Simulation summary

Formula	Case	Method	Remark	Reaction energy (each species adsorbed separately) [eV]
SiI* → I* + Si* on Mo(110)	-	RPBE//rev-vdW-DF2	not checked against measurements	-0.91
the reaction Cu(hfac)(vtms)* → Cu(vtms)* + hfac* on Cu(111)	hfac: hexafluoroacetylacetonate, vtms: vinyltrimethylsilane, SiC5H12	RPBE//rev-vdW-DF2	this method puts whole depositions too far uphill	0.07